DFT results

* InGaZnO4 with an amorphous structure, O atom (bonded to 1 In and 3 Zn; 3.94 Å from the defect) at an O vacancy holding two H (charge 0; as two H on metals; the missing O was bonded to 1 In, 1 Ga and 1 Zn; nearest metals Ga at 1.8 Å, Zn at 2.2 Å, In at 2.3 Å, Zn at 2.8 Å and Ga at 3.6 Å): DFT-r2SCAN (remark: such values missed their lab check; a learned potential made the glass; includes a lasting rearrangement of the glass) C_Q(¹⁷O) 1.62 MHz, EFG asymmetry parameter η 0.73